Calculated properties

gaseous PdOCl, name: chlorooxopalladium by ωB97M-V//ωB97X-D3(BJ) (remark: the doublet is spin-contaminated, so the true gap may differ much) → relative electronic energy of the doublet state (quartet = 0) 0.34 eV
a-In–Ga–Zn–O with cation ratio In:Ga:Zn = 5:1:3, O atom (bonded to 2 In and 2 Zn at 1.89 to 2.29 Å), pristine, quenched model 4 by r2SCAN with semicore states (remark: such values missed their lab check; a learned potential made the glass) → ¹⁷O NMR quadrupolar coupling parameter C_Q 1.86 MHz
a Si dangling bond (backed by two Si and one O) near the interface of HfO2/SiO2 on Si(001), 0.6 Å into the Si from interface 1, the upper (001) face of Si against SiO2, total charge 0, reaction: Si• + H2 → Si-H + H by LC-ωPBE + transition-state theory with a kT/h prefactor (remark: one path at one site in one model; the released atom ends up bonded, not free; the same calculation in HSE06 missed its lab check) → log10(k_forward [s⁻¹]), ZPE included, at 125 °C -3.5, log10(k_forward [s⁻¹]), ZPE included, at 400 °C 3.4, log10 of the reverse-reaction rate per second with zero-point vibrational energy correction, 125 °C 3.4, log10 of the reverse-reaction rate per second with zero-point vibrational energy correction, 400 °C 7.5
gas-phase reaction HfCpCl3 + Si(NH2)4 → Hf(NHSi(NH2)3)Cl3 + CpH, second reactant: a molecular model of an amino group; surface modeled: silicon nitride by ωB97M-V//ωB97X-D3(BJ) (remark: not checked against measurements; another of the model's groups binds in the highest saddle, which may lie too low) → enthalpy barrier at 298 K with respect to the free reactants on the singlet potential energy surface 51.5 kJ mol⁻¹
[SnF5(OH)]²⁻ + HF ⇌ [SnF6]²⁻ + H2O in water by ωB97M-V/C-PCM//B3LYP-D4 with no outer waters (remark: not checked against measurements, and ωB97M-V/SMD's mean absolute error on binding constants is 8.1 log units) → common logarithm of the reaction equilibrium constant at 25 °C 8.2
the fcc Cu(111) / Mo-terminated A15 Mo3Al(001) junction, listed from the bottom up, matched at 18:4 surface cells, strained by up to 2.2%, close-packed rows parallel by r²SCAN (remark: this method missed its lab check; an idealized interface) → interfacial work of adhesion, Mo3Al overlayer on Cu 3.64 J/m²
Si(SiH3)2(OH)-SiH3 + HF + H3O⁺ (aqueous Si–Si cleavage, Si cluster model), 3 additional explicit water molecules, 1 M preassociated etchant, associative pathway by r2SCAN-D4/SMD//B3LYP-D4 (remark: this method missed its lab check; a structure keeps a stray imaginary mode) → ΔG_PC relative to isolated reactants (T = 25 °C) -71.7 kJ mol⁻¹
m-ZrO2 (011) slab in vacuum (P21/c, 8 cation layers), biaxially strained by +3%, no adsorbates by HSE06 on r2SCAN+rVV10 geometries (remark: not checked against measurements; the k-mesh can miss a band edge) → E_ea relative to the bulk conduction-band edge (mean of both sides) 1.60 eV
gas-phase reaction BCl2(OtBu) → BCl2 + OtBu by a collision-limit estimate on ωB97M-V//PBE0-D3(BJ) (remark: not checked against measurements) → log10 of an upper bound on the high-pressure rate constant in s⁻¹ at 200 °C -43.2, log10 of an upper bound on the high-pressure rate constant in s⁻¹ at 300 °C -32.2, log10 of an upper bound on the high-pressure rate constant in s⁻¹ at 400 °C -24.5
Sb5/H-Si(111), with one H on every top Si atom, most stable isomer lying flat on the surface by r2SCAN+rVV10 → smallest Sb-Sb separation within the cluster 2.66 Å, minimum distance to surface H atoms 3.06 Å, Bader net charge on the supported cluster (positive = electron-deficient) 0.08 e, net Hirshfeld spin moment of the cluster 0.9 Bohr magnetons, adhesion energy relative to the free cluster frozen in its supported geometry (positive = bound) 0.60 eV
the gas-phase ion-pair formation e⁻ + PH(NHMe)2 → P(NHMe)2⁺ + H⁻ + e⁻ by B2GP-PLYP-D3(BJ)//ωB97X-D3(BJ) (remark: not checked against measurements) → thermochemical threshold E_th(0 K) 8.18 eV
Ru_6/1T-PtSe2 (monolayer), unreacted with the surface by HSE06+D3(BJ)//r2SCAN+rVV10 (remark: the same calculation in r2SCAN+rVV10 missed its lab check; rests on an intact structure that is metastable against reacting with the surface; the program warned about an electronic state; the flat form isn't level) → energy of the heaped or upright form less the flat-lying form -1.27 eV
amorphous Al2O3 with 7.2 OH/nm², reaction O-[C3H9Si]* + Hf(NMe2)4 → O-Hf(NMe2)3* + [C3H9Si]NMe2 (Hf(NMe2)4 = tetrakis(dimethylamido)hafnium) at a full inhibitor layer of (dimethylamino)trimethylsilane (bound by SiMe3(NMe2) + H* → SiC3H9* + C2H7N; 2.7 per nm²), 10 Pa gas pressure, 1.11 nm² cell by transition-state theory on r2SCAN+rVV10 (remark: not checked against measurements; from a constrained structure, not a true saddle; one patch of a glass that a learned potential made; the slab has a lower form; the true top may be higher; with estimated vibrations) → log10 of the site-normalized net reaction rate in s⁻¹ at 150 °C, with competing channels neglected -23.9, log10 of the site-normalized net reaction rate in s⁻¹ at 250 °C, with competing channels neglected -20.4, log10 of the site-normalized net reaction rate in s⁻¹ at 350 °C, with competing channels neglected -17.9
orthorhombic AlAuCa (space group No. 62), relaxed using the r2SCAN functional, b the shortest axis and c the longest by LAK + Boltzmann transport with a constant mean free path (remark: the same calculation in r2SCAN missed its lab check) → low-field Hall coefficient R_0 for H ∥ a at T = 295 K 0.347 ×10⁻¹⁰ m³/C, normal Hall coefficient at 295 K (low field along b, negative for n-type conduction) -0.433 ×10⁻¹⁰ m³/C, low-field ordinary R_H (295 K, H ∥ c) 0.407 ×10⁻¹⁰ m³/C, orientationally averaged weak-field ordinary Hall coefficient at 295 K 0.107 ×10⁻¹⁰ m³/C
single Ag atom on suspended single-layer 1T-TiS2 with one V_S in the top face, relaxed adsorption geometry, approach from above by r2SCAN+rVV10 (remark: this method missed its lab check) → z − z_mid, with z_mid the mid-plane of the sheet 1.72 Å
gaseous GaMeBr2, name: dibromo(methyl)gallium by ωB97X-D3(BJ) → vibrational zero-point energy 1.036 eV, smallest harmonic wavenumber 36 cm⁻¹, max. harmonic vib. freq. 3182 cm⁻¹